Calculated properties

| crystal | case | theory | remark | result |
|---|---|---|---|---|
| O vacancy with Mg in place of Hf beside it near the interface of amorphous HfO2 on amorphous SiO2 | 1.2 Å into the amorphous HfO2 from interface 1 | TASK | one site in one model; a metastable level in HSE06; the glass itself may hold the carrier; a nearby site is lower; a lower state of another sort isn't counted; the same calculation in HSE06 missed its lab check | Fermi level above the amorphous HfO2 VBM at which charge states 0 and -1 have equal formation energy 4.55 eV |
| V_O with added H near the a-HfO2/a-Al2O3 interface | 1.9 Å into the amorphous HfO2 from interface 1 | HISS | one site in one model; a metastable level in HSE06; the same calculation in HSE06 missed its lab check | Fermi level above the amorphous HfO2 VBM at which charge states +1 and 0 have equal formation energy 5.02 eV; Fermi level above the amorphous HfO2 VBM at which charge states 0 and -1 have equal formation energy 4.88 eV |